DFT results

wurtzite gallium(III) nitride, Ca_Ga-S_N pair, charge +1, spin 1/2, about Cs symmetry, nucleus: Ga with 4 N at 1.92 to 1.95 Å, 1.95 Å from the atom with the most spin, mean of 2 alike by HSE06 (remark: the isotropic part lacks core polarization) => smallest-magnitude principal value of the ⁶⁹Ga hyperfine tensor -95.3 MHz, ⁶⁹Ga principal hyperfine coupling constant (second largest in magnitude) -97.8 MHz, ⁶⁹Ga A-tensor eigenvalue of largest magnitude -99.9 MHz